{"formula": "the reaction Ni(tmeda)Cl2* → NiCl2* + tmeda* on Al/Ni-terminated NiAl(110) precovered with 5.5 C2H5 per nm²", "case": "1.64 nm² cell, tmeda: tetramethylethylenediamine", "xc": "harmonic transition-state theory on RPBE//rev-vdW-DF2", "remark": "the layer has a lower arrangement that the search missed; the search may have missed a lower arrangement of the layer; any barrier to entering the layer is left out; DFT didn't follow the whole path; may be too fast, as any rise to the separated fragments isn't counted; may be bound too weakly, as this method favours another spin", "log10 of the reactive sticking probability at 300 °C, assuming no blocking by the layer": -21.7}